First-principles data

We ran hybrid DFT (HSE06) on the Mo interstitial in alpha-Al2O3 [R-3c, No. 167] (charge +2, spin 1, about S6 symmetry, nucleus: Al with 6 O at 1.79 to 2.13 Å, 2.3 Å from the atom with the most spin, mean of 2 alike) (remark: the isotropic part lacks core polarization) and found that its principal ²⁷Al hyperfine value (smallest in size) is -18.7 MHz, its principal ²⁷Al hyperfine value (middle in size) is -20.3 MHz and its principal ²⁷Al hyperfine value (largest in size) is -20.3 MHz.
We ran hybrid DFT (HSE06) on substitutional Ca on the Al site in wurtzite AlN [P6_3mc, No. 186] (charge 0, spin 1/2, about Cs symmetry, nucleus: Al with 4 N at 1.86 to 1.94 Å, 1.94 Å from the atom with the most spin) (remark: the isotropic part lacks core polarization) and found that its principal ²⁷Al hyperfine value (smallest in size) is -19.7 MHz, its principal ²⁷Al hyperfine value (middle in size) is -22.1 MHz and its principal ²⁷Al hyperfine value (largest in size) is -23.0 MHz.